formula  system  method  remark  Ta-O Wiberg bond order (bond to the leaving group)  partial charge on the central Ta from IAO population analysis [e]  IAO atomic charge on the departing O atom [e]
TS3 for Ta–O cleavage by HF in the Ta2O5 cluster model TaO(OH)2-OTaO(OH)2 in aqueous solution  4 further explicit waters, etchant at 1 mol/L, a path on which the metal first binds the new group; at this point: Ta-O breaks  ωB97M-V/SMD//B3LYP-D4  the vibrations don't confirm a saddle  0.04  1.97  -0.78